Calculated properties

At the DFT-PBEsol level, rutile TiO2 with 1 Lu for Ti and 1 Ta for Ti in 16 formula units (lowest arrangement found, stress-free, space group Cm) (remark: not checked against measurements; the rutile cell can't hold a distortion that may lower it) shows a lowest optical phonon frequency ω(Γ) for the 48-atom cell with no LO-TO correction of 42 cm-1 and a maximum optical phonon frequency at Γ (48-atom cell, LO–TO splitting neglected) of 822 cm-1. At the HISS level, V_O + 2 F near the a-HfO2/a-Al2O3 interface (0.1 Å into the amorphous Al2O3 from interface 1) (remark: one site in one model; includes a wider rearrangement of the stack; involves a charge at which the stack's own anions bond to each other; its depth differs with its charge; the same calculation in HSE06 missed its lab check) shows an Et − Ev (+2/0), a-HfO2 of 1.87 eV. According to DD-r2SCAN, a substitutional gold dopant next to a substitutional tin dopant in diamond cubic elemental silicon in #227 (net spin 2 μB at charge +1 and 1 μB at charge 0) (remark: the spin is unsure) has a mass-weighted atomic displacement between the relaxed +1 and 0 charge states of 2.24 amu^½ Å and a largest shift in atomic position between the relaxed +1 and 0 charge states of 0.11 angstrom. According to TASK on r2SCAN geometries, Mo-doped ZnO (P63mc, 1.39% of Zn sites substituted, 5.9×10²⁰ cm⁻³) (periodic array of neutral dopants, at the undoped r2SCAN lattice, site symmetry 3m, no spin-orbit coupling) (remark: not checked against measurements) has a mean energy of the lowest Mo d majority-channel level in the conduction band above the VB edge of 3.27 eV, a lower edge of the lowest majority-spin Mo d band in the conduction band relative to the VBM of 3.22 eV, a top of the lowest molybdenum d level, majority spin, in the conduction band, above the valence band edge of 3.33 eV, a degree of filling of the lowest majority-spin molybdenum d impurity level in the conduction band of 11 % and a Mo contribution to the lowest Mo d level in the conduction band, majority-spin channel of 58 %. According to TASK on r2SCAN+rVV10 geometries, a shorted capacitor of polar (Pca21) HfO2 (001) between Mo(110) electrodes (8 cation planes thick, bcc Mo strained to fit the film, abrupt single-domain model, polarization counted from cubic fluorite, with 1/2 N added for each outermost cation at its top interface, at the top electrode) (remark: the same calculation in r2SCAN+rVV10 missed its lab check; includes any change in the interface's bonding) has an electron barrier with polarization pointing away from the electrode minus that with it pointing toward the electrode of 0.12 eV. At the hybrid DFT (HSE06) level, a substitutional beryllium dopant next to a substitutional nitrogen dopant in diamond (carbon) (charge 0, spin 1/2, about Cs symmetry, nucleus: C with 4 C at 1.53 to 1.55 Å, 4.01 Å from the atom with the most spin, mean of 2 alike) shows a smallest-magnitude principal component of the carbon-13 HFC tensor of 3.92 MHz, a middle principal component of the carbon-13 HFC tensor (ordered by magnitude) of 4.07 MHz, a principal ¹³C hyperfine coupling constant of largest magnitude of 14.0 MHz and a core-polarization contribution to the ¹³C isotropic hyperfine coupling constant of -3.06 MHz. According to ωB97M-V/SMD//B3LYP-D4, the aqueous cleavage of the Si-Br bond of Si(SiH3)3-Br (a cluster model of silicon after a halogen's etch) by water (6 further explicit waters, in pure water, associative path) (remark: this method missed its lab check; rough, as its top isn't a saddle) has a gas-phase electronic contribution to ΔG‡ at 25 °C of -22.1 kJ/mol, a contribution of implicit solvation to the free energy of activation at 25 °C of -3.0 kJ/mol, a ΔZPE‡ at 25 °C of 4.5 kJ/mol, a thermal enthalpy term in the activation free energy at 25 °C of 2.4 kJ/mol and an entropy correction (-TΔS) to the Gibbs activation energy at 25 °C of 43.8 kJ/mol. At the LAK on r2SCAN geometries level, a Zn atom (neighbours O at 1.89, 1.93 and 1.98 Å; H at 1.74 Å; nearest metal Ga at 2.93 Å; 1.74 Å from the defect) at an O vacancy holding one H (charge 0; as H on metal; the missing O was bonded to 2 Ga and 1 Zn; nearest metals Ga at 1.8 Å, Zn at 2.0 Å, Ga at 2.2 Å, Ga at 2.6 Å and Ga at 2.8 Å) in amorphous ternary oxide containing gallium and zinc in a mole ratio of 5 to 1 (remark: a learned potential made the glass; it may ionize in a larger cell; this form is never the stable one in HSE06) shows a s-orbital spin population in the atom's PAW sphere of 0.010 electrons, a spin-up minus spin-down p occupancy of the atom's PAW sphere of 0.016 electrons and a d spin density integrated over the atom's PAW sphere of 0.006 electrons. At the G0W0@r2SCAN + r2SCAN+rVV10 relaxation energies level, a substitutional lead impurity at the molybdenum site in 2H-molybdenum(IV) selenide (remark: spin-orbit coupling matters here, and is left out; not converged with the cell's size; not checked against measurements) shows a transition level ε(-2/-1) measured from the VBM of 0.98 eV. At the DFT (r2SCAN) level, an O atom (bonded to 3 In and 1 Zn; 3.29 Å from the defect) at an O vacancy holding one H (charge +1; as H on metal; the missing O was bonded to 2 In and 2 Zn; nearest metals Zn at 1.9 Å, In at 2.2 Å, In at 2.3 Å, Zn at 2.7 Å and In at 3.8 Å) in amorphous ternary oxide containing indium and zinc in a mole ratio of 5 to 1 (remark: such values missed their lab check; a learned potential made the glass; the sign means little, as η is near 1) shows a ¹⁷O QCC (C_Q) of -2.78 MHz and an electric-field-gradient (EFG) asymmetry η of 0.91. According to harmonic transition-state theory on RPBE//rev-vdW-DF2, the surface step MoI2* + H* → MoI* + HI* on the (111) face of molybdenum has a log10 of the forward rate coefficient in s⁻¹ per surface site at 200 °C, for unit coverages of the reactants of -13.6, a log10 of the forward rate coefficient in s⁻¹ per surface site at 300 °C, for unit coverages of the reactants of -8.9, a log10 of the forward rate coefficient in s⁻¹ per surface site at 400 °C, for unit coverages of the reactants of -5.6 and a common logarithm of the rate constant of the back reaction in s⁻¹ per site, at 300 °C and unit coverages of 11.7. According to HSE06 on r2SCAN geometries, an O atom (bonded to 2 Ga and 1 Zn; 3.52 Å from the defect) at an O vacancy with one H 4.8 Å away (charge -1; as H on metal; the missing O was bonded to 1 In and 2 Zn; the metals nearest to the vacant site are In at 1.4 Å, Zn at 2.0 Å, Zn at 2.5 Å, Zn at 3.1 Å and Zn at 3.3 Å) in amorphous oxide with a metal composition of In:Ga:Zn = 1:1:2 (remark: such values missed their lab check; a learned potential made the glass; metals trap two of the electrons, and in HSE06 such forms are almost never as stable as charge +1) has a ¹⁷O QCC (C_Q) of 5.67 MHz.